DFT results

formula; case; method; remark; work function φ [eV]
vanadium(IV) sulfide; isolated sheet; DFT-LDA; doubtful; 6.26
CuSnO2; sheet, +1% uniaxial strain along a shortest lattice vector; PBE+D3(BJ)+U; -; 5.33
TaWSe4; sheet; GGA-PBEsol; -; 5.38
ordered MoS0.25Se0.25Te1.5; isolated sheet; r2SCAN meta-GGA; doubtful; 4.88
Nb3S5Te; isolated sheet; GGA-PBEsol; doubtful; 5.56
NbMoSe3S; isolated sheet; GGA-PBEsol; doubtful; 5.61
WTaTe4; isolated sheet; GGA-PBE; -; 4.78
CoPd5I2; isolated sheet; GGA-PBE; -; 4.29